DFT results

Formula & Space group & Method & Result \\
\hline
Ti$_6$PdIn & Pm-3 & r2SCAN & Ti 3d orbital occupancy per atom 2.9; occupied Ti 3d band centre relative to E$_F$ -1.13 eV; Pd 4d orbital occupancy per atom 9.1; occupied Pd 4d band centre relative to E$_F$ -3.73 eV; In 5s orbital occupancy per atom 1.2; occupied In 5s band centre relative to E$_F$ -6.49 eV \\
LaIr$_2$P$_2$ & P4/nmm & r2SCAN & P 3p orbital occupancy per atom 3.5; occupied P 3p band centre relative to E$_F$ -5.09 eV \\
CoNb$_4$Te$_4$ & Pbam & r2SCAN+rVV10 & Te 5p orbital occupancy per atom 4.3; occupied Te 5p band centre relative to E$_F$ -2.87 eV \\
KBS$_2$O$_8$ & P4/ncc & r2SCAN & O 2p orbital occupancy per atom 4.8; centroid of the occupied O 2p PDOS (E$_{VBM}$ = 0) -2.88 eV \\
Cs$_3$Rb$_3$CaCl$_8$ & R-3m & r2SCAN+rVV10 & Cs 5p orbital occupancy per atom 6.0; centroid of the occupied Cs 5p PDOS (E$_{VBM}$ = 0) -5.85 eV; Rb 4p orbital occupancy per atom 6.0; centroid of the occupied Rb 4p PDOS (E$_{VBM}$ = 0) -8.19 eV; Cl 3p orbital occupancy per atom 5.8; centroid of the occupied Cl 3p PDOS (E$_{VBM}$ = 0) -0.45 eV \\
La$_2$Cu$_3$AuGe$_4$ & P-4m2 & r2SCAN & Au 5d orbital occupancy per atom 9.5; occupied Au 5d band centre relative to E$_F$ -5.29 eV; Ge 4s orbital occupancy per atom 1.5; occupied Ge 4s band centre relative to E$_F$ -8.67 eV; Ge 4p orbital occupancy per atom 3.0; occupied Ge 4p band centre relative to E$_F$ -3.08 eV \\
La2CuAu3Al4 & P-4m2 & r2SCAN & Au 5d orbital occupancy per atom 9.5; occupied Au 5d band centre relative to E$_F$ -5.47 eV; Al 3p orbital occupancy per atom 2.3; occupied Al 3p band centre relative to E$_F$ -2.82 eV \\
C$_{12}$H$_{16}$CuN$_4$O$_4$ & P2$_1$/c & r2SCAN+rVV10 & C 2p orbital occupancy per atom 2.7; centroid of the occupied C 2p PDOS (E$_{VBM}$ = 0) -6.14 eV; O 2p orbital occupancy per atom 4.7; centroid of the occupied O 2p PDOS (E$_{VBM}$ = 0) -4.43 eV \\